Task: estimate the LAK on r2SCAN geometries result for an O atom (bonded to 1 Ga and 2 Zn at 1.83 to 1.96 Å) in amorphous InGaZnO4 (defect-free, quenched sample 2) (remark: such values missed their lab check; a learned potential made the glass).
Answer: ¹⁷O quadrupolar coupling constant C_Q 4.80 MHz